First-principles data

* ZrTi2NbN4 (P4mm), Hf substituting for Ti (site 1 of 2), 1 in 8: r²SCAN+rVV10 density of states within about 0.4 eV of the Fermi level 0.418 states/eV per atom
* MgSc6Ir5 (Immm, #71): r²SCAN+SOC density of states within about 0.4 eV of the Fermi level 0.325 states/eV per atom
* YPdGe2 (C2/m, #12), point defect Au_Pd, 1 in 8: r²SCAN+rVV10 (remark: doubtful: the cells may differ in a second way, such as a distortion that only some of them made, so their differences needn't come from the stated change) density of states within about 0.4 eV of the Fermi level 0.309 states/eV per atom
* HfNbCr4 (F-43m, #216): vdW-DF2 density of states within about 0.4 eV of the Fermi level 0.910 states/eV per atom
* L21 FeCo2Ga, point defect Ge_Fe, 1 in 8: r²SCAN+rVV10 density of states within about 0.4 eV of the Fermi level 0.449 states/eV per atom, spin polarisation near the Fermi level -12.65 %, net spin moment of the cell 37.21 μB, largest spin moment on one atom 2.972 μB
* Ge6Si5C3 (Cm), neutral C vacancy (next to 1 Ge and 3 Si), 28-atom cell: r2SCAN density of states within about 0.4 eV of the Fermi level 0.132 states/eV per atom
* VMnNi14 (P4/mmm): r²SCAN+rVV10 (remark: doubtful) density of states within about 0.4 eV of the Fermi level 1.013 states/eV per atom, spin polarisation near the Fermi level -58.56 %, largest spin moment on one atom 3.652 μB
* La4BiAs2Te (P2/m): AM05 density of states within about 0.4 eV of the Fermi level 0.349 states/eV per atom
* SrAgZnSi2 (I-4m2, #119), point defect Li_Zn, 1 in 5: HSEsol density of states within about 0.4 eV of the Fermi level 0.206 states/eV per atom
* PbTe3 (P4/nmm), Bi substituting for Pb, 1 in 8: PBEsol density of states within about 0.4 eV of the Fermi level 0.453 states/eV per atom
* ordered HfSe1.2Te0.8 (Cm, #8): LDA density of states within about 0.4 eV of the Fermi level 0.188 states/eV per atom
* WRh2Co (Amm2), Cu substituting for Co, 1 in 8: WC density of states within about 0.4 eV of the Fermi level 0.732 states/eV per atom, spin polarisation near the Fermi level -3.78 %, net spin moment of the cell 3.374 μB, largest spin moment on one atom 0.595 μB